PbZrF6 [Cmme], (110) surface, 6.2 Å film by GGA-PBEsol -> valence band maximum below the vacuum level 8.1 eV
(11-20)-oriented Zn2Cd2Se3Te surface [R3m], 10.5 Å thick layer by r²SCAN -> valence band maximum below the vacuum level 5.7 eV
(010)-oriented ZrLu2O5 surface [Cmcm], 10.9 Å thick layer by r²SCAN+D3(BJ)-ATM -> valence band maximum below the vacuum level 6.5 eV
InBr3 [C2/m], sheet, 3 layers by r²SCAN -> valence band maximum below the vacuum level 7.6 eV
(11-20)-oriented AlInSe2 surface [R3m], 5.6 Å thick layer by HISS -> valence band maximum below the vacuum level 5.5 eV
(100)-oriented Zn2NI surface [Pnma], 9.5 Å thick layer by HSE -> valence band maximum below the vacuum level 6.4 eV
(110)-oriented PbZrO4 surface [I4_1md], 9.8 Å thick layer by GGA-PBEsol -> valence band maximum below the vacuum level 7.7 eV
(10-10)-oriented Na3Sr3Sb2Bi surface [P-62m], 7.1 Å thick layer by r²SCAN+D4 -> valence band maximum below the vacuum level 3.1 eV
MnMg2I6, two-dimensional crystal by GGA-PBEsol -> valence band maximum below the vacuum level 5.7 eV
(010)-oriented CdTe surface [Pbca], 9.2 Å thick layer by r²SCAN -> valence band maximum below the vacuum level 5.7 eV [experimental value: CdTe (F-43m): ionisation energy = 5.7 eV]
InAlPSb [P3m1], (11-20) surface, 6.4 Å film by LAK -> valence band maximum below the vacuum level 5.4 eV
(100)-oriented SnCd4S5 surface [I4/mmm], 7.7 Å thick layer by HSE -> valence band maximum below the vacuum level 5.3 eV
SrS2O6 [R3], two-dimensional crystal, 3-layer-thick film by rVV10 (remark: doubtful) -> valence band maximum below the vacuum level 8.0 eV
(10-10)-oriented GaSiO3 surface [P-31m], 8.1 Å thick layer by HSEsol -> valence band maximum below the vacuum level 8.2 eV
Sc4TiO4Se4 [C2/m], (110) surface, 10.1 Å film by HSEsol -> valence band maximum below the vacuum level 6.1 eV
(110)-oriented Hg2SnCdSe4 surface [Pmn2_1], 11.4 Å thick layer by N12 -> valence band maximum below the vacuum level 4.7 eV
Pt2S3Se, two-dimensional crystal by HSE -> valence band maximum below the vacuum level 6.7 eV
(110)-oriented Bi2Ni2ZrMg surface [I-42d], 4.4 Å thick layer by r²SCAN -> valence band maximum below the vacuum level 4.0 eV
(010)-oriented AlGaN2 surface [Cm], 6.3 Å thick layer by HSE06@PBE -> valence band maximum below the vacuum level 6.7 eV
(010)-oriented SrO3 surface [Aea2], 12.9 Å thick layer by optB88-vdW -> valence band maximum below the vacuum level 4.6 eV
CuF3, neutral F vacancy in a sheet, calculated in a cell of 32 atoms by HISS (remark: doubtful) -> valence band maximum below the vacuum level 10.6 eV
(010)-oriented VNbO5 surface [P2_1/m], 9.2 Å thick layer by vdW-DF -> valence band maximum below the vacuum level 6.5 eV
MoTe2 [P-6m2], sheet, 2 layers by HSE -> valence band maximum below the vacuum level 5.1 eV [experimental value: MoTe2 (P63/mmc): ionisation energy = 4.9 eV ((0001) face, photoemission)]
(110)-oriented Al4GaN5 surface [I4/m], 13.7 Å thick layer by LDA -> valence band maximum below the vacuum level 5.4 eV